Calculated properties

amorphous Ga-Zn oxide (Ga:Zn = 1:2), Ga atom (with a share of the trapped electrons; neighbours O at 1.90, 1.93 and 1.98 Å; nearest metal Zn at 2.46 Å; 1.5 Å from the defect) at an O vacancy (charge 0; the missing O was bonded to 1 Ga and 2 Zn; nearest metals Ga at 1.5 Å, Zn at 1.5 Å, Zn at 1.9 Å, Ga at 3.0 Å and Zn at 3.3 Å) by LAK on r2SCAN geometries (remark: such values missed their lab check; a learned potential made the glass) -> ⁷¹Ga NMR quadrupolar coupling parameter C_Q -26.1 MHz, EFG tensor asymmetry 0.68